Simulation summary

crystal & symmetry & functional & net spin moment [μB/atom] \\
\hline
CoPtCu6 & P-6m2 & LDA & 0.19 \\